Computed values

Crystal; Symmetry; Case; experiment; Functional; Remark; Magnetic moment per atom [Bohr magnetons per atom]
TiTa2Te4; C2/m; (1 1 0) surface plane, 10.4 Å thin film; -; optPBE-vdW; -; 0.11
Mn2Fe3Pd3Ni2; P4mm; (110) surface, 3.8 Å film; -; HSE06; not the ground state; 2.16
BaAgNiF6; C2; -; -; PBEsol; -; 0.11
FePt2Ga; I4/mmm; -; -; r2SCAN; -; 0.88
RhCo2Ni; P4mm; -; -; HSE06; -; 1.47
SrCo2PAs; I4mm; (100) surface, 7.6 Å film; -; LDA; -; 0.00
MnPd2Ga; I4/mmm; (1 0 0) surface plane, 5.9 Å thin film; -; r2SCAN; -; 1.16
MnCo4; I4/m; -; -; PBEsol; doubtful; 0.54
Ru2CoAl2; I4/mmm; (0 0 1) surface plane, 21.1 Å thin film; -; PBEsol; -; 0.53
ordered Zr0.2Ti0.8Fe; P4/mmm; (1 1 0) surface plane, 6.3 Å thin film; -; r2SCAN; doubtful; 0.39
CoAg2Cu3; P-3m1; -; -; r2SCAN; -; 0.32
Cu5O8; F-43m; -; -; PBEsol; -; 0.36
FeN4; P-1; (110) surface, 5.3 Å film; -; PBEsol; -; 0.00
cubic SrRuO3; Pm-3m; -; SrRuO3 (GdFeO3-type orthorhombic perovskite, Pnma): saturation moment per atom 0.32 μB (approximate); HSE06; -; 0.40
CoPt; I4_1/amd; (0 0 1) surface plane, 9.4 Å thin film; -; PBEsol; -; 1.18
Fe2Au4Pd3; C2/m; -; -; AM05; -; 0.79
CrMnSb2O8; Cmmm; (0 1 0) surface plane, 9.9 Å thin film; -; PBEsol; not the ground state; 0.57
TmAg2In; Fm-3m; -; -; MS1; -; 0.41
Fe2Pt2Ni3; C2/m; (1 0 0) surface plane, 12.2 Å thin film; -; r2SCAN; -; 1.31
Ruddlesden–Popper K2NiF4; -; -; -; r²SCAN+rVV10; not the ground state; 0.29
VAl2Fe; Fmmm; -; -; PBEsol; -; 0.82
LaUW2B8; Amm2; -; -; r2SCAN; -; 0.18
D022 VPt3; -; (1 0 0) surface plane, 7.7 Å thin film; -; vdW-DF-cx; -; 0.18
MoW3ReS9Te; Cm; -; -; HSE06+D3(BJ); -; 0.07
Fe2S3N; Pm; -; -; MS1; -; 0.16
FeGe2; I4/mcm; (100) surface, 8.7 Å film; -; PBEsol; -; 0.33
AgFeRh4AlGa; I-4m2; -; -; HSE06; -; 0.64
LaVN2; P3121; (10-10) surface, 6.4 Å film; -; PBEsol; -; 0.19
KLa2MnO5; Immm; -; -; r²SCAN+rVV10; -; 0.44
HoAsO4; I4_1/amd; (1 1 0) surface plane, 7.5 Å thin film; -; HSE06; -; 0.67
Fe4Pd4Ni; I4/mmm; (0 0 1) surface plane, 3.6 Å thin film; -; PBEsol; -; 1.62
LiAg3Ru2O6; C2/m; (0 1 0) surface plane, 8.9 Å thin film; -; HSE12; -; 0.20